First-principles data

When a single Pt adatom on Cu(110) under 3% of biaxial tension is calculated with transition-state theory on RPBE with r²SCAN+rVV10's prefactor (remark: not checked against measurements; the adatom is metastable, as it's lower once it enters or rearranges the surface), the rate per path of hopping in the second easiest direction (25 °C) is 8.6e-15 s⁻¹, the rate per path of hopping in the second easiest direction (100 °C) is 1.6e-09 s⁻¹, the rate per path of hopping in the second easiest direction (250 °C) is 0.0017 s⁻¹ and the rate per path of hopping in the second easiest direction (400 °C) is 3.7 s⁻¹.
We ran transition-state theory on RPBE with r²SCAN+rVV10's prefactor on a single Pb adatom on bare NiSi(010), in the setting Pnma, whose b is the shortest axis (remark: the same calculation in r2SCAN+rVV10 missed its lab check on barriers; probably depends on the cell's size; the thin slab distorts; the surface is metastable, as it has a lower form) and found that its rate per path of hopping in the second easiest direction (25 °C) is 360 s⁻¹, its rate per path of hopping in the second easiest direction (100 °C) is 31000 s⁻¹, its rate per path of hopping in the second easiest direction (250 °C) is 5e+06 s⁻¹ and its rate per path of hopping in the second easiest direction (400 °C) is 8.4e+07 s⁻¹.
When a fluorine adatom on tungsten (100) is calculated with transition-state theory on r²SCAN+rVV10 (remark: this method missed its lab check on barriers; the slab's magnetism may be an artefact; the prefactor is assumed, and may be tenfold off), the rate per path of hopping in the second easiest direction (25 °C) is 1.5e+08 s⁻¹, the rate per path of hopping in the second easiest direction (100 °C) is 1.5e+09 s⁻¹, the rate per path of hopping in the second easiest direction (250 °C) is 2.5e+10 s⁻¹ and the rate per path of hopping in the second easiest direction (400 °C) is 1.2e+11 s⁻¹.
When a single N adatom on Mo(211) is calculated with transition-state theory on RPBE with r²SCAN+rVV10's prefactor (remark: the same calculation in r2SCAN+rVV10 missed its lab check on barriers), the rate per path of hopping in the second easiest direction (25 °C) is 3.4e-05 s⁻¹, the rate per path of hopping in the second easiest direction (100 °C) is 0.11 s⁻¹, the rate per path of hopping in the second easiest direction (250 °C) is 1000 s⁻¹ and the rate per path of hopping in the second easiest direction (400 °C) is 170000 s⁻¹.
When a cobalt adatom on ruthenium (10-10) is calculated with transition-state theory on RPBE with PBEsol's prefactor (remark: the same calculation in r2SCAN+rVV10 missed its lab check on barriers; the slab's magnetism may be an artefact), the rate per path of hopping in the second easiest direction (25 °C) is 0.0053 s⁻¹, the rate per path of hopping in the second easiest direction (100 °C) is 4.6 s⁻¹, the rate per path of hopping in the second easiest direction (250 °C) is 10000 s⁻¹ and the rate per path of hopping in the second easiest direction (400 °C) is 760000 s⁻¹.